DFT results

PBE+D3 gives tetragonal In₂CaSi₂ (P4mm) (+2% equibiaxial strain in (001)) (remark: doubtful) an electronic density of states near the Fermi level (within about 0.2 eV) of 0.201 states/eV per atom.

rev-vdW-DF2 predicts that trigonal Al₂SrSi₂ (P3̄m1) has an electronic density of states near the Fermi level (within about 0.2 eV) of 0.133 states/eV per atom.

GGA-PBE gives orthorhombic ReVZr (Imma) an electronic density of states near the Fermi level (within about 0.2 eV) of 0.592 states/eV per atom.

DFT-LDA predicts that orthorhombic In₂B₃Sb₅ (Fmm2) (at 0.5 gigapascals) has an electronic density of states near the Fermi level (within about 0.2 eV) of 0.413 states/eV per atom.

GGA-PBE predicts that trigonal Sn₂TaS₆ (P3̄m1) has an electronic density of states near the Fermi level (within about 0.2 eV) of 0.262 states/eV per atom.

DFT-LDA gives Au2PdSn (Fm-3m) an electronic density of states near the Fermi level (within about 0.2 eV) of 0.500 states/eV per atom and an average band velocity magnitude at EF of 6.914 10⁵ m/s.

DFT-LDA predicts that rock salt BiY (Fm3̄m) has an electronic density of states near the Fermi level (within about 0.2 eV) of 0.152 states/eV per atom and an average band velocity magnitude at EF of 7.575 10⁵ m/s.

GGA-PBEsol gives rhombohedral Sn₂Ge₅C (R3m) an electronic density of states near the Fermi level (within about 0.2 eV) of 0.102 states/eV per atom.

GGA-PBE predicts that trigonal TaScP₂ (P3̄m1) (+1% equibiaxial strain in (0001)) has an electronic density of states near the Fermi level (within about 0.2 eV) of 0.327 states/eV per atom.

revPBE gives hexagonal Li₂NF (P6̄m2) (at 10 gigapascals) an electronic density of states near the Fermi level (within about 0.2 eV) of 0.095 states/eV per atom.

DFT-LDA predicts that hexagonal Mo₂CrTaN₄ (P6̄m2) (-1.5% uniaxial strain parallel to [112̄0]) has an electronic density of states near the Fermi level (within about 0.2 eV) of 0.452 states/eV per atom.

GGA-PBEsol gives monoclinic Sn₂Cu₃Ag₃ (Pm) (+2% uniaxial strain parallel to [001]) an electronic density of states near the Fermi level (within about 0.2 eV) of 0.253 states/eV per atom, an elastic strain energy of 0.775 meV/atom and a uniaxial stress σ (positive in tension) of 0.882 GPa.